Simulation summary

r²SCAN+SOC run on C8HKN4O2 in P2_1/c, #14 finished: r²SCAN bandgap including SOC = 1.58 eV
r²SCAN+rVV10 run on C15H16O5 in P-1, #2 finished: distance to the convex hull = 198 meV/atom, E_coh = 4.95 eV atom⁻¹, theoretical density = 1.45 g/cm³
r²SCAN run on Ti2PdAu2 in C2/m, #12 finished: E_form = -0.53 eV atom⁻¹
r²SCAN run on Y2Al2Ge3 in C2/m, #12 finished: E_form = -0.63 eV atom⁻¹
HSE run on C10H10O5Pb in P-1, #2 finished: calculated band gap = 4.67 eV
r²SCAN run on Mg4RhGe in C2/c, #15 finished: number of electrons in occupied 4d states per Rh atom = 9.0, band center ε_4d − E_F of occupied Rh states = -2.12 eV, number of electrons in occupied 4s states per Ge atom = 1.8, band center ε_4s − E_F of occupied Ge states = -8.58 eV, number of electrons in occupied 4p states per Ge atom = 4.3, band center ε_4p − E_F of occupied Ge states = -2.57 eV
r²SCAN+rVV10 run on ScBi2 in I4/mmm, #139 finished: Drude plasma frequency = 4.36 eV, r.m.s. Fermi speed = 7.22 ×10⁵ m/s, ρλ = 20.6 ×10⁻¹⁶ Ω m², plasma frequency along the direction where it is lowest = 3.67 eV, ħω_p (max) = 4.67 eV, ρλ product along the best axis = 18.6 ×10⁻¹⁶ Ω m²
r²SCAN run on Ni12ZnB5 in Immm, #71 finished: bandwidth of hyperbolic dispersion = 0.00 eV, absorptive part ε_2 of the interband dielectric function averaged from 800 to 2500 nm = 60
r²SCAN run on Sr2MgPt3Ga4 in P-4m2, #115 finished: average volume of strontium atoms by Bader partitioning = 18.2 Å^3, average volume of magnesium atoms by Bader partitioning = 6.9 Å^3, average volume of platinum atoms by Bader partitioning = 28.6 Å^3, average volume of gallium atoms by Bader partitioning = 18.7 Å^3
HSE run on K2GaAlF6 in R-3 finished: calculated smallest valence-to-conduction band separation at the same k-point = 5.74 eV, calculated energy gap including spin-orbit interaction = 5.61 eV
r²SCAN run on Sc4SnC2Sb in P-6m2 finished: D(E_F) = 0.40 per eV per atom
r²SCAN+U run on BaCo(SeO4)2 in R-3, #148 finished: distance to the convex hull = 23 meV/atom, theoretical density = 4.85 g/cm³
r²SCAN run on Ba4LaTiNb3O15 in P3m1, #156 finished: abs(C_Q) for Ti = 11.0 MHz, max. NQR freq. (Ti) = 2.35 MHz
r²SCAN+rVV10 run on Cs2NaBi in Cmcm, #63 finished: calculated direct band gap with SOC = 0.37 eV
r²SCAN+U run on MgPaPuO6 in P-31c, #163 finished: magnitude of the Pu spin magnetic moment with spin-orbit coupling = 2.59 μ_B, net spin moment μ_S from a spin-orbit calculation = 2.84 μB per formula unit
r²SCAN+rVV10 run on C12H8Br2O in Ccc2 finished: pressure derivative of the band gap = -143 meV/GPa, calculated derivative of the band gap with respect to ln V = 1.45 eV, calculated direct-gap volume deformation potential a_V = 1.43 eV, K = 10.2 GPa